Formula; Symmetry; System; Functional; Remark; Result; experiment
CsK2P; No. 225; -; HSE06; -; theoretical smallest valence-to-conduction band separation at the same k-point 2.10 eV; -
NaMg4GaP4; No. 12; -; LAK; -; crystal density 2.62 g/cm^3; -
Ti6RuPb2; P-62m; -; r2SCAN; -; "crystal density 8.00 g/cm^3; energy relative to the most stable decomposition products 97 meV atom⁻¹; cohesive energy (E_coh) 4.65 eV atom⁻¹; DOS at EF 1.06 per eV per atom"; -
Sc4S5; No. 87; -; r2SCAN; -; formation enthalpy -2.20 eV atom⁻¹; -
MgHg4; Im-3m; -; PBEsol; -; net magnetization 0.00 μB/atom; -
ScAlTe; No. 129; -; PBEsol; -; formation enthalpy -0.69 eV atom⁻¹; -
Tb2ZnSb4; No. 115; -; r2SCAN+rVV10; 4f levels left out; theoretical E_gap 0.00 eV; -
thorium nitride bromide (ThNBr); No. 129; -; r2SCAN+D4; without LO-TO splitting; ω_max(Γ) 570 1/cm; -
Ba2PdTe; No. 166; -; r2SCAN+rVV10; -; "wavenumber of the softest optical phonon 62 1/cm; maximum zone-center phonon frequency with LO-TO splitting 135 1/cm"; -
Ba2HgBi; Fm-3m; -; PBEsol, at 300 K with vibrations; -; finite-temperature volume V at 300 K (DFT-PBEsol, vibrations included) 36.94 Å³ per atom; -
CaZnNI; No. 186; -; r2SCAN; -; "crystal density 5.10 g/cm^3; energy relative to the most stable decomposition products 336 meV atom⁻¹; cohesive energy (E_coh) 3.10 eV atom⁻¹"; -
UZrC2; R-3m; -; r2SCAN; -; "crystal density 10.25 g/cm^3; energy relative to the most stable decomposition products 10 meV atom⁻¹; cohesive energy (E_coh) 7.23 eV atom⁻¹; DOS at EF 0.55 per eV per atom"; -
GePS; Cmcm; -; r2SCAN; -; net magnetization 0.00 μB/atom; -
Tm3ScNi8Sn4; Pm-3m; -; r2SCAN, Reuss's bound at 300 K; -; r2SCAN Reuss-averaged bulk modulus at 300 K 122.3 GPa; -
KCd2AlO4; No. 121; -; r2SCAN; -; "crystal density 5.10 g/cm^3; energy relative to the most stable decomposition products 74 meV atom⁻¹; cohesive energy (E_coh) 4.20 eV atom⁻¹"; -
potassium silicide (KSi); No. 218; -; r2SCAN; -; net magnetization 0.00 μB/atom; -
Bi2SnTe2; No. 166; -; r2SCAN, from the optical spectrum; -; intraband plasma frequency 3.95 eV; -
LaBiGeO5; No. 9; -; HSE06; -; theoretical E_gap 3.43 eV; -
Sr(PF6)Cl; No. 62; -; r2SCAN; -; "crystal density 3.29 g/cm^3; energy relative to the most stable decomposition products -37 meV atom⁻¹; cohesive energy (E_coh) 4.41 eV atom⁻¹"; -
LiTlHPO3; No. 5; -; r2SCAN+rVV10; -; net magnetization 0.00 μB/atom; -
WC-type ruthenium monoboride; -; -; isotropic Eliashberg theory in PBEsol; -; isotropic Eliashberg Tc 0.0 K; -
Ti2CF2; No. 166; -; r2SCAN+rVV10; -; average volume per atom 11.1 Å³ per atom; -
PbSc2Se4; No. 62; -; r2SCAN; -; optical permittivity ε_opt 10.04; -
tetragonal germanium disulfide; No. 122; start: r²SCAN; GW (G0W0 from r2SCAN); -; theoretical E_gap 4.09 eV; GeS2 (amorphous): optical gap 3.07 eV